Calculated properties

isolated Au adatom on strained Ru(0001) (in-plane ε_xx = ε_yy = −1.5%) by transition-state theory on r2SCAN+rVV10 (remark: not checked against measurements; the program warned about an electronic state; only a scale, as the barrier is under 3 kT) → rate per path of hopping in the easiest direction (250 °C) 9.9e+10 s⁻¹, rate per path of hopping in the easiest direction (400 °C) 1.7e+11 s⁻¹